Calculated properties

The reaction GeH4(g) + Cl* → H* + GeH3Cl(g) (exchange with a surface group; the two bonds swap partners) at a surface Si atom on Cl-covered Si(001)-2×1, strained by +1.5% in its plane (2.44 nm² cell) was studied in transition-state theory on r2SCAN+rVV10 (remark: not checked against measurements), where its log rate (base 10, s⁻¹ per free site) with the gas at 1 Torr as the initial state, at 400 °C equals -8.4, its log rate (base 10, s⁻¹ per free site) with the gas at 1 Torr as the initial state, at 600 °C equals -5.7, its log rate (base 10, s⁻¹ per free site) with the gas at 1 Torr as the initial state, at 800 °C equals -3.9 and its log rate (base 10, s⁻¹ per free site) with the gas at 1 Torr as the initial state, at 1000 °C equals -2.7. Within transition-state theory on rev-vdW-DF2//r2SCAN+rVV10, the etch step (*O)3Si(CH3) + HCl(g) → (*O)2SiCl(CH3) + *OH (HCl breaking the Si-O back bond) on amorphous SiO2 with a surface Si-CH3 density of 4.1 nm⁻² (four-coordinate Si site, Si-O = 1.61/1.64/1.66 Å and Si-C = 1.84 Å in the initial state, 1.66 Å bond dissociates, 1.45 nm² periodic cell) (remark: r2SCAN+rVV10 missed its lab check on barriers; may include the release of crowding strain; one patch of a glass that a learned potential made; one site of one small amorphous model) is found to have a log10 of the rate of passage through the TS in s⁻¹ per free site from the gas-phase reactant at 1 Torr and 25 °C of -15.4, a log10 of the rate of passage through the TS in s⁻¹ per free site from the gas-phase reactant at 1 Torr and 250 °C of -7.9, a log10 of the rate of passage through the TS in s⁻¹ per free site from the gas-phase reactant at 1 Torr and 600 °C of -3.7, a log10(k/s⁻¹) for barrier crossing from the adsorbed state at 25 °C of -11.7, a log10(k/s⁻¹) for barrier crossing from the adsorbed state at 250 °C of -1.8 and a log10(k/s⁻¹) for barrier crossing from the adsorbed state at 600 °C of 3.4.